First-principles data

compound & case & theory & remark & net GPC (Rh, 300 °C) [atoms/nm²] \\
\hline
Rh(C2H4)2(acac)/purge/Al(CH3)3/purge cycle for thermal ALD of Rh on Rh(111) & doses: 10 Pa for 2 s then 100 Pa for 10 s, with 5 s purges, acac: acetylacetonate & a mean-field microkinetic model on optB88-vdW//rev-vdW-DF2 (worse than guessing on published processes) & this model missed its lab check; the model has no sink for the precursor's carbon, so any that stays limits growth; saturation is unsure, as dense layers rebuild the surface; no growth of Rh, with solid C favoured; that may be false, as this functional puts deposition too far uphill; the co-reactant alone keeps depositing its own metal & 0.0099 \\